Q: What does DFT-PBEsol give for wurtzite GaN (ε_[1$\bar{1}$00] = -1.2%, uniaxial)?
A: The E$_{strained}$ − E$_{unstrained}$ is 1.546 meV atom⁻¹ and the uniaxial stress (+ tensile, − compressive) is -3.532 GPa.

Q: What does DFT-PBEsol give for B$_6$N$_5$P (#8) (under biaxial strain of +1% in the (010) plane)?
A: The E$_{strained}$ − E$_{unstrained}$ is 3.311 meV atom⁻¹ and the average in-plane stress (tensile positive) is 8.056 GPa.

Task: estimate the PET-OMat-S (machine-learned potential) result for intermetallic LuYOsMg (#216) (ε_[110] = +0.8%, uniaxial).
Answer: E$_{strained}$ − E$_{unstrained}$ 0.341 meV atom⁻¹ and uniaxial stress (+ tensile, − compressive) 0.641 GPa

Q: What does PET-OMat-S (machine-learned potential) give for the titanium nickel phosphide Ti$_4$Ni$_3$P$_8$ (#115) ((001) plane strained biaxially by -2.4%, remaining dimensions unchanged)?
A: The E$_{strained}$ − E$_{unstrained}$ is 16.81 meV atom⁻¹ and the average in-plane stress (tensile positive) is -8.832 GPa.

Q: What does DFT (LDA) give for a two-dimensional (2D) nanosheet of ordered TiSnS$_{3.5}$Se$_{0.5}$ (+0.8% uniaxial strain along the shortest lattice vector) (remark: doubtful)?
A: The E$_{strained}$ − E$_{unstrained}$ is 0.230 meV atom⁻¹.

Task: estimate the PBE+D3(BJ) result for PbGeCS (P3m1) (-1.5% biaxial strain in the (0001) plane, other dimensions held).
Answer: E$_{strained}$ − E$_{unstrained}$ 7.379 meV atom⁻¹ and average in-plane stress (tensile positive) -3.876 GPa

Task: estimate the MACE-MPA-0 (machine-learned potential) result for magnesite (MgCO$_3$) (under biaxial strain of +3% in the (11$\bar{2}$0) plane).
Answer: E$_{strained}$ − E$_{unstrained}$ 10.35 meV atom⁻¹ and average in-plane stress (tensile positive) 5.333 GPa

Q: What does DFT-PBE give for beta-Si$_3$N$_4$ (+4.5% axial strain along [11$\bar{2}$0] at fixed cross-section) (remark: doubtful)?
A: The E$_{strained}$ − E$_{unstrained}$ is 25.93 meV atom⁻¹.